Calculated properties

r2SCAN+rVV10 gives a slab model of the orthorhombic Pca21 Hf0.5Zr0.5O2 (011) surface (free-standing, 8 cation layers) (P_s along c, interleaved Hf and Zr atomic layers, H⁺(ads) on the negative surface and NH2⁻(ads) on the positive, 1 each per 37 Å² cell) (remark: not checked against measurements) a mean bond length of O bound to 2 cations (at the polarization's negative face) of 2.06 Å, a mean Bader charge of O bound to 2 cations (at the polarization's negative face) of -1.31 e, a mean bond length of O bound to 3 cations (at the polarization's negative face) of 2.12 Å, a mean Bader charge of O bound to 3 cations (at the polarization's negative face) of -1.31 e, a mean bond length of OH bound to 2 cations (at the polarization's negative face) of 2.21 Å and a mean Bader charge of OH bound to 2 cations (at the polarization's negative face) of -0.71 e.
r²SCAN gives an O atom (bonded to 2 In and 1 Ga; 2.81 Å from the defect) at an O vacancy (charge 0; the missing O was bonded to 3 In and 1 Ga; nearest metals In at 1.7 Å, Ga at 1.7 Å, In at 2.6 Å, In at 2.8 Å and In at 3.5 Å) in amorphous multicomponent oxide with In, Ga and Zn cations in a mole ratio of 3:1:1 (remark: such values missed their lab check; a learned potential made the glass; the sign means little, as η is near 1) a quadrupole coupling C_Q of ¹⁷O of 4.61 MHz and a field-gradient asymmetry η of 0.96.
HISS + one-dimensional multiphonon theory with HSE06 coupling predicts that Cr on Si's site in 4H-SiC in P63mc (on the quasi-cubic site of Si, net spin 2 μB at charge 0 and 3 μB at charge -1) (remark: from an extrapolated curve; such values missed their lab check badly, and real capture can be far faster) has a direct multiphonon capture cross-section at 300 K (electron capture at charge 0) of 2.5e-17 cm².
PBE0-D3(BJ)//ωB97X-D3(BJ) gives the dissociative attachment of a free electron to TiF4(CO) (gas phase, products TiF3(CO)⁻ and F) (remark: not checked against measurements) a thermochemical threshold energy at 0 K of 3.28 eV.
PBEsol on rescaled r2SCAN geometries predicts that a substrate-free layer, 0.67 nm thick, parallel to the (111) plane of niobium in Im-3m, no. 229 (7 monolayers, 300 K, transport along [1-21]) (remark: not checked against measurements; functionals differ widely on its moments) has a ballistic conductance per width (Fermi level shifted by -0.2 eV) of 7.13 G₀/nm, a ballistic conductance per width (Fermi level shifted by -0.1 eV) of 5.56 G₀/nm, a ballistic conductance per width (Fermi level shifted by +0.1 eV) of 6.35 G₀/nm and a ballistic conductance per width (Fermi level shifted by +0.2 eV) of 6.47 G₀/nm.
rev-vdW-DF2 predicts that cleavage of Pt(CH3)2(CO)2* into Pt(CH3)2(CO)* and CO* on PtSi(011) terminated by Si (axis convention b < a < c) (remark: this method puts whole depositions too far uphill) has a reaction energy (each species adsorbed separately) of 0.02 eV.
r2SCAN+rVV10 gives the reaction Mo(NMe2)4 → C8H23MoN4* + H* (by C-H scission; Mo(NMe2)4 = tetrakis(dimethylamido)molybdenum) on clean TiSi2(001) with the C54 structure (1.57 nm² surface unit cell) (remark: other bonds change too; the slab has a lower form) a C-H distance at the transition state (a bond that the reaction breaks) of 1.56 Å, a lower bound on the transition state's imaginary frequency of 906 cm-1 and a zero-point correction to the transition-state energy (relative to the separated reactants) of -0.05 eV.
HSE06 predicts that near-interface oxygen vacancy in a-Al2O3/a-InGaZnO4 (z = 0.6 Å into a-Al2O3 (z = 0 at interface 1), bonding neighbors: 3 Al) (remark: one site in one model) has a net spin moment (charge state +2) of 0.00 μB and a shortest distance across the vacancy, Al-Al (charge state +2) of 4.13 Å.
r²SCAN predicts that a Zn atom (bonded to 5 O; 2.77 Å from the defect) at interstitial H (charge -1; as H on metal; nearest metals Zn at 1.7 Å, Zn at 1.9 Å, In at 2.5 Å, Zn at 2.6 Å and Zn at 2.7 Å) in a-In-Zn-O (cation ratio In:Zn = 1:5) (remark: such values missed their lab check; a learned potential made the glass; usually not the lowest form at this charge) has a quadrupole coupling C_Q of ⁶⁷Zn of 9.9 MHz and a field-gradient asymmetry η of 0.60.
HSE06 gives the cross-layer V_S–Cl_S complex in freestanding single-layer 2H-WS2 (remark: such sites, shapes and spins missed their lab check) a net spin moment (charge +1) of 0.0 μB, a distance from the Cl atom to its nearest neighbour, W (charge +1) of 2.43 Å, a Bader charge of the Cl atom (charge +1) of -0.53 e, a net spin moment (charge 0) of 1 μB, a distance from the Cl atom to its nearest neighbour, W (charge 0) of 2.43 Å and a Bader charge of the Cl atom (charge 0) of -0.55 e.
CCSD(T)//ωB97X-D3(BJ) gives the gas-phase ligand exchange SiH3N(CH3)2 + Al(CH3)3 → SiH3CH3 + Al(N(CH3)2)(CH3)2 (remark: not checked against measurements) a reaction enthalpy at 298 K of -51.0 kJ/mol.
LAK on r2SCAN geometries gives SnO2 (P42/mnm) with F on 2.08% of the O sites (1.1×10²¹ cm⁻³) (periodic array of neutral dopants, at the undoped r2SCAN lattice, no spin-orbit coupling) (remark: the same calculation in HSE06 missed its lab check) a calculated change in the band gap (undoped host with as many electrons in jellium) of -0.002 eV, a rise of the absorption edge (undoped host with as many electrons in jellium) of 1.446 eV, an optical effective mass (undoped host with as many electrons in jellium) of 0.407 m_e and a unscreened plasma energy (undoped host with as many electrons in jellium) of 1.97 eV.
HSE06 on r2SCAN geometries gives a Zn atom (bonded to 4 O; 3.78 Å from the defect) at an O vacancy holding one H (charge -1; as H on metal; the missing O was bonded to 2 In and 2 Zn; nearest metals Zn at 1.9 Å, In at 2.1 Å, In at 2.1 Å, Zn at 2.5 Å and In at 3.2 Å) in amorphous multicomponent oxide with In, Ga and Zn cations in a mole ratio of 5:1:6 (remark: such values missed their lab check; a learned potential made the glass; it may ionize in a larger cell; metals trap two of the electrons, and in HSE06 such forms are almost never as stable as charge +1) a quadrupole coupling C_Q of ⁶⁷Zn of 23.2 MHz.
transition-state theory on PBEsol with r2SCAN+rVV10's prefactor gives an isolated Al adatom at the A-type step (square microfacet) of Cu(111) (remark: the same calculation in r2SCAN+rVV10 missed its lab check on barriers) a rate per path of hopping along the step's foot (25 °C) of 1.3e+07 s⁻¹, a rate per path of hopping along the step's foot (100 °C) of 1.8e+08 s⁻¹, a rate per path of hopping along the step's foot (250 °C) of 3.4e+09 s⁻¹ and a rate per path of hopping along the step's foot (400 °C) of 1.8e+10 s⁻¹.
optB88-vdW//rev-vdW-DF2 gives Ni(tmeda)Cl2 adsorbed on Ni/Si-terminated NiSi(111) precovered with 2.6 H per nm² (1.54 nm² cell, tmeda: tetramethylethylenediamine) (remark: the same calculation in rev-vdW-DF2 missed its lab check on clean surfaces; an adsorbed state may be short-lived) an adsorption energy (negative if bound) of -1.97 eV.
optB86b-vdW gives a SnSe2/CuInP2Se6 heterostructure (monolayer on polar monolayer) (commensurate √3×√3/1×1 stack, 30° relative rotation, matching strain applied to the polar layer, its dipole moment directed away from SnSe2, which faces its copper-free side) (remark: not checked against measurements) a valence band edge of SnSe2 relative to the vacuum below the polar layer of -5.677 eV, a conduction band offset (SnSe2's edge minus the polar layer's) of 0.124 eV and a conduction band edge of SnSe2 relative to the vacuum below the polar layer of -4.903 eV.